- Sr3Ga3Ge2TaO14 (P321), neutral vacant oxygen site (Va_{O}) (next to 1 Ga and 1 Ge), vs. pure elements, 46 atoms/cell: MACE-MPA-0 (machine-learned potential) formation enthalpy 4.06 eV
- W2ReO9 (Cmmm), neutral vacant oxygen site (Va_{O}) (site 2 of 4), vs. pure elements, 24 atoms/cell: DFT (PBEsol) formation enthalpy 4.35 eV
- Ca3TaN3 (Cmcm), neutral Ca vacancy (4-fold site), 28-atom cell, from the pure elements: DFT (PBEsol) formation enthalpy 4.27 eV
- Zn2In3 (P6_3/mmc), neutral antisite indium on the zinc sublattice (In_{Zn}), Zn-rich limit, 30-atom supercell: r2SCAN+D3(BJ)-ATM+SOC (remark: doubtful: it includes the strain energy of another functional's geometry) formation enthalpy -0.01 eV
- GaSi3C3N (Pm), neutral vacant carbon site (Va_{C}) (site 3 of 3), vs. pure elements, 32 atoms/cell: optB86b-vdW (remark: doubtful: it includes the strain energy of another functional's geometry) formation enthalpy 4.72 eV
- ordered GaP0.375As0.625 (P2), neutral antisite phosphorus on the arsenic sublattice (P_{As}) (site 2 of 3), vs. pure elements, 32 atoms/cell: DFT (PBEsol) formation enthalpy -0.17 eV
- Pd13In3 (Amm2), neutral Pd vacancy (site 4 of 7), 32-atom cell, Pd-rich: MACE-MPA-0 (machine-learned potential) formation enthalpy 1.23 eV
- Hf2ZrSiC4 (P3m1), neutral vacant hafnium site (Va_{Hf}) (site 2 of 2), vs. pure elements, 32 atoms/cell: r2SCAN meta-GGA formation enthalpy 8.92 eV